SiCl3CH3 adsorbed on Si-terminated PtSi(011) (axes b < a < c) by rev-vdW-DF2 → C–H bond length in the adsorbate 1.10 Å, C–Si bond length in the adsorbate 1.85 Å, longest intra-adsorbate Si-Cl bond length 2.06 Å
CH4(ads) on I-precovered Ir(111) with an I areal density of 5.8 × 10^14 cm⁻², 1.03 nm² cell by rev-vdW-DF2 → C–H bond length in the adsorbate 1.10 Å
SiF3CH3 adsorbed on the Ni/Si-terminated NiSi(111) surface by rev-vdW-DF2 → C–H bond length in the adsorbate 1.10 Å, C–Si bond length in the adsorbate 1.83 Å, longest intra-adsorbate Si-F bond length 1.60 Å
SiCl3OCH3 adsorbate on TaSi2(10-12), Si-terminated by rev-vdW-DF2 → C–H bond length in the adsorbate 1.10 Å, C–O bond length in the adsorbate 1.44 Å, O–Si bond length in the adsorbate 1.63 Å, longest intra-adsorbate Si-Cl bond length 2.05 Å
SiCl3CH3 on Si-terminated C54-TiSi2(111) by rev-vdW-DF2 → C–H bond length in the adsorbate 1.10 Å, C–Si bond length in the adsorbate 1.85 Å, longest intra-adsorbate Si-Cl bond length 2.06 Å
CH3-precovered (5.6 nm⁻²), Al-terminated RuAl(100) with adsorbed CH4, 1.07 nm² cell by rev-vdW-DF2 → C–H bond length in the adsorbate 1.10 Å
CH4 on Si-terminated tetragonal WSi2(112) by rev-vdW-DF2 → C–H bond length in the adsorbate 1.10 Å
Mo(N(CH3)2)4 adsorbed on Mo(110) precovered with 3.4 N(CH3)2 per nm², 1.75 nm² cell by rev-vdW-DF2 → C–H bond length in the adsorbate 1.14 Å
CH3F adsorbed on Co(0001) by rev-vdW-DF2 → C–H bond length in the adsorbate 1.10 Å, C–F bond length in the adsorbate 1.42 Å